According to r2SCAN+rVV10, t-phase Hf₀.₅Zr₀.₅O₂ (P42/nmc) with 6.25% Sc (cation-site basis) and 1.56% compensating O vacancies (O-site basis) (film constrained in plane to the (111) net of the polar phase, biaxially strained by 0%, own lowest-energy orientation, alloy modeled by one Hf₁₅Zr₁₅Sc₂O₆₃ SQS) has a ⟨Z*⟩ of Sc of 3.95 e, a ⟨Z*⟩ of Hf of 5.28 e, a ⟨Z*⟩ of Zr of 5.38 e and a ⟨Z*⟩ of O of -2.66 e.
At the r2SCAN+rVV10 level, tetragonal (P42/nmc) HfO2 with Sc on 6.25% of the cation sites and compensating vacancies on 1.56% of the O sites (clamped to the polar phase's (001) plane at -2% biaxial strain, in its own lowest orientation, one quasi-random Hf30Sc2O63 cell) shows a ⟨Z*⟩ of Sc of 3.96 e, a ⟨Z*⟩ of Hf of 5.28 e and a ⟨Z*⟩ of O of -2.64 e.
At the r2SCAN+rVV10 level, scandium-doped ZrO₂ in the polar Pca2_1 phase, Sc on 6.25% of cation sites with compensating V_O on 1.56% of O sites ((111) film, -2% biaxial strain, one Zr₃₀Sc₂O₆₃ SQS) shows a ⟨Z*⟩ of Sc of 3.95 e, a ⟨Z*⟩ of Zr of 5.35 e and a ⟨Z*⟩ of O of -2.67 e.
At the r2SCAN+rVV10 level, scandium-doped Hf₀.₅Zr₀.₅O₂ in the polar Pca2_1 phase, Sc on 12.5% of cation sites with compensating V_O on 3.12% of O sites ((001) film, +2% biaxial strain, one Hf₁₄Zr₁₄Sc₄O₆₂ SQS) shows a ⟨Z*⟩ of Sc of 3.92 e, a ⟨Z*⟩ of Hf of 5.18 e, a ⟨Z*⟩ of Zr of 5.27 e and a ⟨Z*⟩ of O of -2.61 e.